Calculated properties

compound; space group; system; method; remark; valence band maximum below the vacuum level [eV]; experimental value
ZnCd2Se2Te; P3m1; (11-20) surface, 6.6 Å film; r²SCAN; -; 5.74; -
orthorhombic OPb; -; 2D form, 2L; r²SCAN; -; 4.92; -
stishovite (SiO2); P42/mnm; (100) surface, 8.4 Å film; GGA-PBEsol; -; 8.65; SiO2 (amorphous): ionisation energy 9.4 eV
δ-GaSe; -; 2D form, 1 ML; HSE06@PBE; -; 6.25; GaSe (phase not stated): ionisation energy 5.4 eV
Al3AsBiSb; P3m1; (11-20) surface plane, t_film = 4.3 Å; GGA-PBEsol; -; 5.14; -
AsGa2N; P3m1; (11-20) surface plane, t_film = 5.4 Å; RPBE; -; 4.97; -
Al2PSb; R3m; (11-20) surface plane, t_film = 14.4 Å; GGA-PBE; -; 4.61; -
theta-Al2O3; -; (100) surface plane, t_film = 5.8 Å; GGA-PBE; -; 6.98; -
BiSbSeTe2; R3m; 2D form, 1 ML; PBE0@PBE; doubtful; 5.46; -
layered hexagonal AlN; P63/mmc; (0001) surface, 6.3 Å film; GGA-PBEsol; -; 5.46; AlN (P63mc): ionisation energy 9.5 eV (air-exposed epitaxial film, unchanged after sputter and anneal, synchrotron ARUPS)
BiInSe2Te; R3m; 2D form, 2L; PBE+D3(BJ); doubtful; 5.44; -
MoS3SeW; Cm; 2D form, 3L; vdW-DF-cx; doubtful; 5.74; -
MoSeTe; R3m; 2D form, 3L; LDA; doubtful; 3.83; -
As2O3; P2_1/c; 2D form, 2L; PBE+D3(BJ); -; 6.07; -
HfSiO4; P-421m; (100) surface, 9.0 Å film; WC; -; 7.36; -
Si2Sn; I4_1/amd; (101) surface plane, 4.0 Å thick hydrogen-passivated film; GGA-PBEsol; -; 4.70; -
ZrO2; P42/nmc; (100) surface, 7.2 Å film; PBE0@PBE; -; 7.61; -
GaInSe2; -; 2D form; HSE06@PBE; doubtful; 5.65; -
InN3Sc2; P3m1; (11-20) surface plane, t_film = 3.4 Å; LDA; -; 4.35; -
MgO4Zn3; R-3m; (11-20) surface plane, t_film = 4.6 Å; HSE03; doubtful: the step to a band edge, which was taken from another method's bands, may not hold here; 5.16; -
GeBi2S2Te2; -; sheet; LDA; doubtful; 5.51; -
Pb4SSe3; P4/mmm; (110) surface, 15.1 Å film; r²SCAN+rVV10; -; 4.51; -
SeTeW; R3m; 2D form, 2L; PBE+rVV10L; doubtful; 4.15; -
NaLiH4N2; Fdd2; (010) surface, 6.3 Å film; PBEsol+D3(BJ); -; 3.89; -
HfO6Sr2Zr; P2_1/c; (001) surface plane, t_film = 11.7 Å; r²SCAN+rVV10; -; 6.04; -
Hf2ZrS4Te2; -; neutral Zr-on-Hf antisite in a sheet, 36-atom cell; HSE06@PBE; -; 6.01; -
wulfenite (MoO4Pb); -; (001) surface plane, t_film = 6.2 Å; HSE06@PBE; -; 8.11; -
O3Y2; -; slab model of the (0001) surface, about 10 Å thick, with scandium in place of the outermost yttrium; GGA-PBEsol; -; 5.01; -
GeSiSn; Ima2; (100) surface plane, 8.2 Å thick hydrogen-passivated film; r²SCAN; -; 4.63; -
AlAs3GaIn; Imm2; (010) surface plane, t_film = 6.2 Å; LDA; -; 5.18; -
InGaSSe; -; neutral S vacancy in a sheet, 36-atom cell; GGA-PBEsol; doubtful; 5.49; -
CdMgS5Zn3; R3m; (11-20) surface plane, t_film = 7.7 Å; r²SCAN; -; 6.39; -